DFT results

| Formula | Symmetry | Case | Functional | Remark | net reaction energy per atom removed [eV] |
|---|---|---|---|---|---|
| fluorinated anatase TiO2 (101) slab with 10.3 F atoms per square nanometre | - | reaction Ti* + 4 F* + 3 SiI4(g) → Ti vacancy + TiFI3(g) + 3 SiFI3(g) at a top Ti atom (originally bonded to 4 O and 2 F), simulation cell with a 1.16 nm² cross-section parallel to the surface | rev-vdW-DF2//r2SCAN+rVV10 | r2SCAN+rVV10 missed its lab check on which materials etch | 2.31 |
| fluorinated alpha-Al2O3(0001), 10.2 F/nm² | - | reaction Al* + 3 F* + 3 H2O(g) → Al vacancy + Al(OH)3(g) + 3 HF(g) at a top Al atom (originally bonded to 3 F and 3 O), 1.37 nm² cell of a rebuilt version of the surface | RPBE//r2SCAN+rVV10 | r2SCAN+rVV10 missed its lab check on which materials etch; the surface has many rebuilt forms, and lower ones may exist | 4.25 |
| α-AlF3(01-12), six-coordinated site | - | reaction Al* + 3 F* + 2 NMe3(g) → Al vacancy + AlF3(NMe3)2(g) at a top Al atom (originally bonded to 6 F), simulation cell with a 1.92 nm² cross-section parallel to the surface | ωB97M-V//r2SCAN+rVV10 | not checked against measurements | 2.41 |
| CoO in its bulk form | Fm-3m | etch reaction CoO(s) + 2 HCl(g) + 2 pyridine(g) → CoCl2(py)2(g) + H2O(g) (py = pyridine) | HSE06-D3(BJ)//r2SCAN+rVV10 | only r2SCAN+rVV10 has a lab check's verdict | -2.04 |